amorphous InGaZnO4 of low density (4.75 g/cm³), Ga atom (bonded to 5 O; 3.50 Å from the defect) at interstitial H (charge -1; as H on metal; nearest metals Zn at 1.6 Å, In at 2.1 Å, Zn at 2.1 Å, Ga at 3.0 Å and In at 3.2 Å); r²SCAN (remark: such values missed their lab check; a learned potential made the glass; usually not the lowest form at this charge); gallium-71 quadrupolar coupling C_Q 4.7 MHz; η (EFG) 0.47